Within r2SCAN + Landauer transport, fcc Rh Σ5 (210)[001] symmetric tilt grain boundary with Si segregant (replacing Rh, 3.1 solute atoms per nm²) (remark: this method missed its lab check on pure metals' clean boundaries; the solute changed the boundary's structure; may not be converged) is found to have a segregation-induced change in GB specific resistance of 0.228 fΩ m², a specific resistance (resistance × area) of 0.537 fΩ m², a R̄ of 55.9 % and a Landauer conductance per unit area of 1.040 ×10¹⁵ S/m². Ti solute at the bcc Mo Σ7 (321)[-111] STGB (replacing Mo, 5.38 solute atoms per nm²) was studied in LAK + Landauer transport (remark: the same calculation in r2SCAN missed its lab check on pure metals' clean boundaries; the solute hardly binds there; the solute's site lies off the boundary plane; the solute changed the boundary's structure; may not be converged), where its segregation-induced change in GB specific resistance equals 0.154 fΩ m², its specific resistance (resistance × area) equals 0.956 fΩ m², its R̄ equals 52.3 % and its Landauer conductance per unit area equals 0.5473 ×10¹⁵ S/m². Within r2SCAN + Landauer transport, Sc solute at the Σ9 (221)[1-10] STGB in fcc Cu (replacing Cu, 5.21 solute atoms per nm²) (remark: this method missed its lab check on pure metals' clean boundaries; the solute changed the boundary's structure; may not be converged) is found to have a segregation-induced change in GB specific resistance of 0.255 fΩ m², a specific resistance (resistance × area) of 0.505 fΩ m², a R̄ of 36.5 % and a Landauer conductance per unit area of 0.7240 ×10¹⁵ S/m². Within PBEsol + Landauer transport, substitutional Cu on Ru sites at the Σ3 (111)[1-10] STGB in CsCl-structured RuAl (segregant areal density 1.62 nm^-2) (remark: the same calculation in r2SCAN missed its lab check on pure metals' clean boundaries; the solute hardly binds there; the solute's site lies off the boundary plane; the functionals differ widely on the added resistance; may not be converged) is found to have a segregation-induced change in GB specific resistance of 0.16 fΩ m², a specific resistance (resistance × area) of 1.66 fΩ m², a R̄ of 69.7 % and a Landauer conductance per unit area of 0.4207 ×10¹⁵ S/m². Within LAK + Landauer transport, substitutional P on Ni sites at the Σ3 (112)[1-10] STGB in CsCl-structured NiAl (segregant areal density 1.24 nm^-2) (remark: the same calculation in r2SCAN missed its lab check on pure metals' clean boundaries; may not be converged) is found to have a segregation-induced change in GB specific resistance of 0.191 fΩ m², a specific resistance (resistance × area) of 0.497 fΩ m², a R̄ of 34.2 % and a Landauer conductance per unit area of 0.6877 ×10¹⁵ S/m². Within PBEsol + Landauer transport, the C-doped Σ7 (0001) twist grain boundary of hcp Ru (interstitial dopant, areal concentration 2.26×10¹⁸ m⁻²) (remark: the same calculation in r2SCAN missed its lab check on pure metals' clean boundaries; the solute changed the boundary's structure; may not be converged) is found to have a segregation-induced change in GB specific resistance of -0.041 fΩ m², a specific resistance (resistance × area) of 0.584 fΩ m², a R̄ of 49.5 % and a Landauer conductance per unit area of 0.8469 ×10¹⁵ S/m². Within LAK + Landauer transport, substitutional S (on Ti) at the (101) twin interface in Strukturbericht C54 TiSi2 (solute coverage 2.49 nm⁻², axes a < b < c) (remark: the same calculation in r2SCAN missed its lab check on pure metals' clean boundaries; the solute changed the boundary's structure; may not be converged) is found to have a segregation-induced change in GB specific resistance of 0.473 fΩ m², a specific resistance (resistance × area) of 1.44 fΩ m², a R̄ of 48.2 % and a Landauer conductance per unit area of 0.3352 ×10¹⁵ S/m². Al at the Σ11 (113)[1-10] STGB of Ir (fcc) (replacing Ir, 8.16 solute atoms per nm²) was studied in LAK + Landauer transport (remark: the same calculation in r2SCAN missed its lab check on pure metals' clean boundaries; may not be converged), where its segregation-induced change in GB specific resistance equals 0.602 fΩ m², its specific resistance (resistance × area) equals 0.901 fΩ m², its R̄ equals 64.4 % and its Landauer conductance per unit area equals 0.7145 ×10¹⁵ S/m². S substituting for Si at the (110) twin boundary in MnP-type NiSi (1.47 solute atoms per nm²) was studied in PBEsol + Landauer transport (remark: the same calculation in r2SCAN missed its lab check on pure metals' clean boundaries; may not be converged), where its segregation-induced change in GB specific resistance equals 0.14 fΩ m², its specific resistance (resistance × area) equals 1.29 fΩ m², its R̄ equals 44.4 % and its Landauer conductance per unit area equals 0.3434 ×10¹⁵ S/m². Within LAK + Landauer transport, Si substituting for Sc at the Σ3 (112)[1-10] symmetric tilt grain boundary in L12 Al3Sc (segregant areal density 1.22 nm^-2) (remark: the same calculation in r2SCAN missed its lab check on pure metals' clean boundaries; may not be converged) is found to have a segregation-induced change in GB specific resistance of -0.010 fΩ m², a specific resistance (resistance × area) of 1.77 fΩ m², a R̄ of 49.8 % and a Landauer conductance per unit area of 0.2819 ×10¹⁵ S/m².